Calculated properties

formula  symmetry  system  theory  result  expt.
K6TcP4  P63mc  -  r2SCAN+rVV10  plasma energy 0.79 eV; rms band velocity at the Fermi level 1.19 ×10⁵ m/s; ρ·λ 100 ×10⁻¹⁶ Ω m²; ω$_p$,min 0.57 eV; maximum plasma frequency 1.11 eV; ρλ product along the best axis 50.1 ×10⁻¹⁶ Ω m²  -
KGeVTe3  P21/m  -  HSE06  computed E$_g$ 0.38 eV  -
intermetallic Cr$_2$Pd$_4$Cu$_3$  C2/m  -  r2SCAN  magnetic moment per atom 0.00 μ_B/atom  -
α-MnSe  Fm$\bar{3}$m  -  r2SCAN  shear modulus G 40.9 GPa; tensile modulus 103 GPa; transverse contraction ratio 0.26; crystallographic density D$_x$ 5.58 g/cm3; hydrostatic bulk modulus 72.4 GPa; universal anisotropic index 0.03  density 5.456 g/cm³ (α, NaCl type, X-ray lattice constant)
strontium ruthenium germanide (SrRuGe$_3$)  P6$_3$/mmc  -  r2SCAN  ratio of absorption cross-section to particle volume for a small sphere suspended in water at wavelengths of 400 to 700 nm 7.2 μm²/μm³; ratio of absorption cross-section to particle volume for a small sphere suspended in water at wavelengths of 700 to 1350 nm 2.5 μm²/μm³  -
intermetallic Mg$_4$Pd$_7$Ga$_6$  Im$\bar{3}$m  -  r2SCAN  avg. Bader charge (Mg) 1.61 e; avg. Bader charge (Pd) -1.00 e; avg. Bader charge (Ga) 0.09 e  -
francium calcium tin chloride (Fr$_2$CaSnCl$_6$)  Fm$\bar{3}$m  -  r2SCAN+rVV10  shortest Ca–Cl bond length 2.69 Å; shortest Sn–Cl bond length 2.79 Å; shortest Fr–Cl bond length 3.87 Å  -
K$_4$GeSiSe$_6$  P1  -  r2SCAN+rVV10 shifted to the HSE06 gap  lowest photon energy with direct absorption coefficient α$_{dir}$ ≥ 1 μm⁻¹ 2.99 eV; computed blueshift of the absorption onset from the bandgap 0.22 eV; lowest photon energy with direct absorption coefficient α$_{dir}$ ≥ 10 μm⁻¹ 4.05 eV; optical absorption coefficient for vertical transitions at a wavelength of 589 nm 0.00 per μm; ideal solar cell efficiency for a 0.5 μm thick absorber with direct absorption only 4.9 %  -
Sc3WRu4  R-3m  -  r2SCAN  computed E$_g$ 0.00 eV  -
V$_2$OF$_8$  P2/c  -  r2SCAN+rVV10  avg. Bader charge (V) 2.54 e; avg. Bader charge (O) -0.81 e; avg. Bader charge (F) -0.53 e  -
rubidium copper cadmium chloride (Rb$_2$Cu$_2$CdCl$_6$)  C2/m  -  HSE06  computed lowest direct bandgap 2.67 eV; computed band gap including spin-orbit coupling 2.65 eV  -
yttrium gallium germanide (Y$_4$Ga$_2$Ge$_5$)  P2/m  -  r2SCAN  C46 -0.4 GPa  -
uranium ruthenium silicide (U$_2$Ru$_3$Si$_5$)  C2/c  -  r2SCAN  resistivity × MFP, worst axis 59.4 ×10⁻¹⁶ Ω m²  -
manganese zinc germanide (MnZn$_2$Ge)  P4/mmm  -  r2SCAN  shortest Mn–Ge bond length 2.69 Å; d$_{NN}$(Zn–Zn) 2.69 Å  -
potassium europium palladium oxide (KEuPdO$_3$)  C2/m  151Eu Mössbauer effect  r2SCAN  δ$_{IS}$ (Eu, rel. to EuF$_3$) -0.4 mm/s  -
barium silver rhodium oxide (Ba$_2$AgRhO$_6$)  I4/m  -  r2SCAN  formation energy per atom -1.57 eV atom⁻¹  -
Cu$_2$As$_4$S$_3$Cl$_2$  P2$_1$/m  -  r2SCAN+rVV10  avg. Bader charge (Cu) 0.63 e; avg. Bader charge (As) 0.46 e; avg. Bader charge (S) -0.59 e; avg. Bader charge (Cl) -0.67 e  -
Sc$_6$AsS$_5$  C2/m  -  r2SCAN  dip position in the reflection spectrum 480 nm; reflectance at the dip 7 %  -
Rb$_2$Cu(H$_2$P$_2$O$_7$)$_2$·2H$_2$O  P$\bar{1}$  -  r2SCAN  magnetic moment per atom 0.03 μ_B/atom  -
NbW$_2$Se$_2$S$_4$  R3m  -  r2SCAN+rVV10  C11 213 GPa; C12 61.2 GPa; C13 10.5 GPa; C33 49.4 GPa; C44 13.3 GPa; C14 1.1 GPa  -
intermetallic Sc$_5$In$_3$  P6$_3$/mcm  -  r2SCAN  absorptive part of the interband relative permittivity at 0.5 eV 53; absorptive part of the interband relative permittivity at 0.75 eV 38; absorptive part of the interband relative permittivity at 1 eV 34; absorptive part of the interband relative permittivity at 1.25 eV 31; absorptive part of the interband relative permittivity at 1.5 eV 24; absorptive part of the interband relative permittivity at 2 eV 12  -
Sc$_3$NS$_2$  P$\bar{3}$m1  -  r2SCAN  shortest Sc–N bond length 2.31 Å; shortest Sc–S bond length 2.56 Å  -
Gd2Ru3Ge5  Ibam  -  r2SCAN  magnetic moment per atom 0.00 μ_B/atom  -
chromium hafnium sulfide (CrHf$_3$S$_6$)  R$\bar{3}$  -  r2SCAN  density of states at the Fermi level 0.26 per eV per atom  -